r²SCAN run on intermetallic Ba₂Pt₇Ga₁₂ (No. 174) finished: occupation n_5p per Ba atom = 5.9, mean energy of the filled barium 5p states measured from the Fermi level = -13.26 eV, occupation n_5d per Pt atom = 9.0, mean energy of the filled platinum 5d states measured from the Fermi level = -3.76 eV, occupation n_4s per Ga atom = 1.2, mean energy of the filled gallium 4s states measured from the Fermi level = -6.65 eV
r²SCAN run on intermetallic CaAg₂Ga₂ (No. 139) finished: occupation n_4d per Ag atom = 9.7, mean energy of the filled silver 4d states measured from the Fermi level = -5.21 eV, occupation n_4s per Ga atom = 1.4, mean energy of the filled gallium 4s states measured from the Fermi level = -6.56 eV, occupation n_4p per Ga atom = 2.7, mean energy of the filled gallium 4p states measured from the Fermi level = -2.54 eV
r²SCAN run on cesium sodium copper phosphide CsNa₂Cu₃P₂ (No. 166) finished: occupation n_5p per Cs atom = 6.0, occupied Cs 5p band center relative to the valence band maximum = -9.50 eV, occupation n_3d per Cu atom = 9.8, occupied Cu 3d band center relative to the valence band maximum = -2.74 eV, occupation n_3p per P atom = 4.5, occupied P 3p band center relative to the valence band maximum = -2.52 eV
r²SCAN run on gadolinium scandium oxide Gd₃ScO₆ (No. 148) finished: occupation n_5d per Gd atom = 1.2, occupied Gd 5d band center relative to the valence band maximum = -2.03 eV, occupation n_4f per Gd atom = 7.1, occupied Gd 4f band center relative to the valence band maximum = -1.83 eV, occupation n_3d per Sc atom = 1.2, occupied Sc 3d band center relative to the valence band maximum = -2.05 eV
r²SCAN run on erbium aluminum carbide ErAl₃C₃ (No. 194) finished: occupation n_5d per Er atom = 2.0, occupation n_3p per Al atom = 1.5, occupation n_2p per C atom = 3.8, occupied C 2p band center relative to the valence band maximum = -2.99 eV
r²SCAN run on magnesium rhodium germanide MgRh₂Ge (No. 123) finished: occupation n_4d per Rh atom = 8.6, mean energy of the filled rhodium 4d states measured from the Fermi level = -2.90 eV, occupation n_4s per Ge atom = 1.4, mean energy of the filled germanium 4s states measured from the Fermi level = -10.02 eV, occupation n_4p per Ge atom = 2.9, mean energy of the filled germanium 4p states measured from the Fermi level = -4.64 eV
r²SCAN run on CaAsN (No. 11) finished: occupation n_4s per As atom = 1.6, mean energy of the filled arsenic 4s states measured from the Fermi level = -11.51 eV, occupation n_4p per As atom = 3.1, mean energy of the filled arsenic 4p states measured from the Fermi level = -4.19 eV, occupation n_2p per N atom = 4.5, mean energy of the filled nitrogen 2p states measured from the Fermi level = -3.25 eV
r²SCAN+rVV10 run on C₁₄H₁₉IN₂ (No. 2) finished: occupation n_2p per C atom = 2.9, occupied C 2p band center relative to the valence band maximum = -5.14 eV, occupation n_1s per H atom = 0.7, occupied H 1s band center relative to the valence band maximum = -5.68 eV, occupation n_2p per N atom = 3.0, occupied N 2p band center relative to the valence band maximum = -6.49 eV
r²SCAN run on intermetallic MnRh₅Ga₄ (No. 123) finished: occupation n_3d per Mn atom = 5.5, mean energy of the filled manganese 3d states measured from the Fermi level = -2.83 eV, occupation n_4d per Rh atom = 8.4, mean energy of the filled rhodium 4d states measured from the Fermi level = -3.03 eV, occupation n_4s per Ga atom = 1.0, mean energy of the filled gallium 4s states measured from the Fermi level = -8.10 eV
r²SCAN run on barium rhenium hydride Ba₂ReH₇ (No. 42) finished: occupation n_5p per Ba atom = 6.0, occupied Ba 5p band center relative to the valence band maximum = -13.28 eV, occupation n_5d per Re atom = 6.5, occupied Re 5d band center relative to the valence band maximum = -1.90 eV, occupation n_1s per H atom = 1.3, occupied H 1s band center relative to the valence band maximum = -3.80 eV
r²SCAN run on zirconium nickel germanide Zr₃Ni₄Ge₄ (No. 71) finished: occupation n_4p per Ge atom = 3.1, mean energy of the filled germanium 4p states measured from the Fermi level = -3.80 eV
r²SCAN+rVV10 run on potassium cadmium indium chloride KCdInCl₄ (No. 11) finished: occupation n_5p per In atom = 0.7, occupation n_3p per Cl atom = 5.6, occupied Cl 3p band center relative to the valence band maximum = -2.23 eV
r²SCAN+rVV10 run on rubidium potassium ruthenium sulfide RbKRu₂S₄ (No. 5) finished: occupation n_4p per Rb atom = 6.0, occupied Rb 4p band center relative to the valence band maximum = -11.37 eV, occupation n_3p per K atom = 6.0, occupied K 3p band center relative to the valence band maximum = -14.49 eV, occupation n_4d per Ru atom = 6.9, occupied Ru 4d band center relative to the valence band maximum = -3.42 eV
r²SCAN run on europium palladium antimonide EuPd₂Sb₂ (No. 129) finished: occupation n_5d per Eu atom = 1.6, occupation n_4f per Eu atom = 6.9, mean energy of the filled europium 4f states measured from the Fermi level = -0.36 eV, occupation n_4d per Pd atom = 9.3, mean energy of the filled palladium 4d states measured from the Fermi level = -3.36 eV, occupation n_5s per Sb atom = 1.6
r²SCAN+rVV10 run on radium calcium magnesium phosphide RaCaMgP₂ (No. 36) finished: occupation n_3p per P atom = 5.0, occupied P 3p band center relative to the valence band maximum = -1.54 eV
r²SCAN run on intermetallic Dy₆Ni₂Sn (No. 71) finished: occupation n_5p per Sn atom = 3.1, mean energy of the filled tin 5p states measured from the Fermi level = -2.46 eV